Calculated properties

G0W0@ωB97X-D3(BJ)//ωB97X-D3(BJ) gives gaseous NiH2 (name: nickel dihydride) (remark: not checked against measurements; a ground state's spin is unsure) an electron binding energy of occupied level 1, numbered downward from the highest with degenerate levels taken together of 9.8 eV, an electron binding energy of occupied level 2, numbered downward from the highest with degenerate levels taken together of 10.8 eV, an electron binding energy of occupied level 3, numbered downward from the highest with degenerate levels taken together of 10.8 eV, an electron binding energy of occupied level 4, numbered downward from the highest with degenerate levels taken together of 11.4 eV, an electron binding energy of occupied level 5, numbered downward from the highest with degenerate levels taken together of 11.8 eV and an electron binding energy of occupied level 6, numbered downward from the highest with degenerate levels taken together of 12.0 eV. HSE06 ΔSCF on r2SCAN+rVV10 geometries gives an F atom (bonded to Si; accepting an H bond from O) of intact adsorbed SiF4 on hydroxylated monoclinic ZrO2 (-111) facet with 4.5 μ-OH groups per nm² (adsorbed at an areal density of 0.75/nm²) (remark: its lab check passed, but had no case like this; a bond of the surface opens) a F 1s BE (vs. E_vac of the adsorbate-free surface, one-point calibration to experiment) of 689.97 eV. HSE06-D3(BJ)//r2SCAN+rVV10 predicts that the reaction PH3(g) + Cl* → PH2* + HCl(g) (exchange with a surface group; the molecule's H atom bonds to the surface group's Cl atom, and the rest of the molecule stays on the surface) at a surface Ga atom on otherwise clean GaP(001)-2×4 with mixed dimers (a neighbouring P bears H, 2.36 nm² cell) (remark: not checked against measurements; a lower path may exist; the barrier may be largely the molecule's release from another site) has a ΔE‡ relative to the adsorbed reactants of 1.27 eV, a saddle-point energy relative to the reactant asymptote of 0.43 eV, an E_a,rev (from adsorbed products) of 0.16 eV and an overall ΔE‡ including the desorption step (greatest rise from any state to any that follows it) of 1.39 eV. HSE06 hybrid DFT predicts that the (S_N–Fe_Ga) defect complex in GaN (charge +1, spin 5/2, about C3v symmetry, nucleus: N with 4 Ga at 1.96 to 1.98 Å, 2.79 Å from the atom with the most spin) has a ¹⁴N Fermi contact hyperfine constant of 1.38 MHz, a ¹⁴N anisotropic hyperfine constant b (A∥ = a + 2b) of 0.42 MHz, a ¹⁴N nuclear quadrupole coupling constant of 0.18 MHz, an EFG asymmetry (V_xx − V_yy)/V_zz of 0.00, an integrated spin magnetization in the atom's Voronoi volume of 0.026 electrons and a spin-up minus spin-down s occupation in the atom's PAW sphere of 0.003 electrons. harmonic transition-state theory on r2SCAN+rVV10//rev-vdW-DF2 gives the elementary step SiHCl3* → SiCl3* + H* on CoSi(100) (Co/Si termination, CO precoverage 3.4 nm⁻²) (1.17 nm² of surface per periodic cell) (remark: the same calculation in rev-vdW-DF2 missed its lab check on clean surfaces' barriers; an adsorbed state may be short-lived; an earlier saddle may be higher; the slab's lower magnetic state isn't used; may be too fast, as any rise to the separated fragments isn't counted) a base-10 logarithm of the forward reaction rate constant in s⁻¹ at 200 °C of 7.0, a base-10 logarithm of the forward reaction rate constant in s⁻¹ at 300 °C of 7.9 and a base-10 logarithm of the forward reaction rate constant in s⁻¹ at 400 °C of 8.5. PBEsol at r2SCAN's lattice predicts that the (H_i–V_O) defect complex in α-quartz GeO2 (charge +1, C1 symmetry, local vibrational mode: the highest of 4, mainly a stretch of O-H) (remark: rough, as the stretch pulls hard on its neighbours) has a harmonic vibrational wavenumber of 2861 cm-1. r2SCAN+rVV10 gives an individual Ni adatom at the Ir(111) B-step with triangular microfacets an adsorption energy difference between the foot of the step and the terrace (step minus terrace, negative if the step is favored) of -0.730 eV. harmonic transition-state theory on optB88-vdW//rev-vdW-DF2 predicts that the reaction TiF4* → TiF3* + F* on Si-terminated C54-TiSi2(111) precovered with 3.7 N(CH3)2 per nm² (1.36 nm² cell) (remark: the same calculation in rev-vdW-DF2 missed its lab check on clean surfaces' barriers; the saddle has no imaginary mode on a rigid slab; the surface itself rearranges; the layer rearranges into a higher form than its reference, and a lower one may exist; may be too fast, as any rise to the separated fragments isn't counted) has a base-10 logarithm of the forward reaction rate constant in s⁻¹ at 200 °C of 6.8, a base-10 logarithm of the forward reaction rate constant in s⁻¹ at 300 °C of 7.3, a base-10 logarithm of the forward reaction rate constant in s⁻¹ at 400 °C of 7.7 and a log10(reaction probability per collision from the gas) at 300 °C, site blocking by the layer ignored of -3.0. r2SCAN meta-GGA gives an O atom (bonded to 3 Ga; 3.59 Å from the defect) at interstitial H (charge +1; as a hydroxyl; nearest metals Ga at 2.3 Å, Zn at 2.6 Å, Zn at 2.6 Å, Ga at 3.0 Å and Zn at 3.3 Å) in amorphous oxide of Ga and Zn in the atomic ratio 2:1 (remark: not checked against measurements; a learned potential made the glass; without the cell's charged background, about 0.2 eV higher per unit of positive charge; with the core hole its sign may differ) an initial-state ΔBE(O 1s) vs. the O mean in the defect-free film of 0.12 eV and an initial-state contribution to the O 1s binding energy shift, referenced to the same atom with no defect present of 0.02 eV. r2SCAN meta-GGA predicts that Mo at the Cu(111)/TiN(111) coincidence interface with Ti-terminated TiN (one solute atom per 0.66 nm², with TiN strained -2.4% and -2.4% to fit a 4:3 surface-cell match at 30° rotation) (remark: this method missed its lab check; an idealized interface, with no sites tried inside the TiN; the conductor would break within itself first) has a Rice-Wang change in work of separation per solute atom, solute on the TiN fracture surface (negative if embrittling) of 1.04 eV and a ΔW_sep (solute on the TiN fracture surface) of 0.25 J/m^2. G0W0@ωB97X-D3(BJ)//ωB97X-D3(BJ) predicts that gaseous Mo(EtCp)(CO)2(NO) (name: dicarbonyl(ethylcyclopentadienyl)(nitrosyl)molybdenum) (remark: not checked against measurements) has an electron binding energy of occupied level 7, numbered downward from the highest with degenerate levels taken together of 14.1 eV, an electron binding energy of occupied level 8, numbered downward from the highest with degenerate levels taken together of 14.6 eV, an electron binding energy of occupied level 9, numbered downward from the highest with degenerate levels taken together of 14.9 eV, an electron binding energy of occupied level 10, numbered downward from the highest with degenerate levels taken together of 15.1 eV, an electron binding energy of occupied level 11, numbered downward from the highest with degenerate levels taken together of 15.4 eV and an electron binding energy of occupied level 12, numbered downward from the highest with degenerate levels taken together of 15.9 eV. RPBE ΔSCF on r2SCAN+rVV10 geometries predicts that an Al atom (bonded to N, and to 3 Rh of the surface) of intact adsorbed AlH3(NMe3) on bare Rh(111) (coverage 1.01 per nm²) (remark: not checked against measurements; partly dissociated, with a bond stretched by over 18%) has a core-level Al 2p3/2 binding-energy shift (relative to Al bonded to 3 H and N in gaseous AlH3(NMe3), after adding the adsorbate-free surface's work function) of -0.13 eV. DFT-LDA gives Pca2₁ ZrO2 with 6.25% Pr on cation sites, compensated by vacancies on 1.56% of O sites (stress-free boundary conditions, one quasirandom Zr30Pr2O63 simulation cell, whole-cell polarization switching that swaps polar and spacer layers) (remark: the same calculation in r2SCAN+rVV10 missed its lab check; real films switch at far lower fields) a forward-switching intrinsic E_c, from the steepest gradient of the energy–polarization path of 7.3 MV/cm and a backward-switching intrinsic E_c, from the steepest gradient of the energy–polarization path of 5.2 MV/cm. PBEsol on HSE06 geometries gives Tc on Si's site in alpha-quartz SiO2 (P3221) (charge -1, spin 2, about C2 symmetry, nucleus: Si with 4 O at 1.58 to 1.63 Å, 3.19 Å from the atom with the most spin, mean of 2 alike) (remark: the isotropic part lacks core polarization) a Fermi-contact hyperfine coupling a for silicon-29 of -7.75 MHz and an axial component b of the ²⁹Si hyperfine tensor (A∥ = a + 2b) of -0.70 MHz. binary-encounter-Bethe (BEB) theory on G0W0 levels//ωB97X-D3(BJ) predicts that gaseous Ge(OMe) (name: methoxogermanium) (remark: this method missed its lab check) has a maximum total electron-impact ionization cross section of 8.78 Å². PBEsol on rescaled r2SCAN geometries gives a free-standing 1.13 nm thick (112) film of NbAs (I41md) (10 atomic layers, unlike faces with the top one Nb-terminated, with 3.2 Cl atoms/nm² adsorbed in an ordered layer on the top face) (remark: not checked against measurements) a chlorine adsorption energy ΔE_ads per adatom (referenced to ½ Cl2, negative if favorable, without zero-point correction) of -3.25 eV.